Simulation summary

r2SCAN predicts that an O atom (bonded to 1 In, 1 Ga and 1 Zn; 3.59 Å from the defect) at interstitial H (charge -1; as H on metal; nearest metals In at 1.8 Å, Zn at 2.1 Å, In at 2.8 Å, Ga at 3.1 Å and Zn at 3.3 Å) in a-InGaZnO$_4$ obtained at a quenching rate of 270 K ps⁻¹ (remark: such values missed their lab check; a learned potential made the glass; usually not the lowest form at this charge; includes a lasting rearrangement of the glass; the sign means little, as η is near 1) has a quadrupole coupling C_Q of ¹⁷O of -4.35 MHz and a field-gradient asymmetry η of 0.96.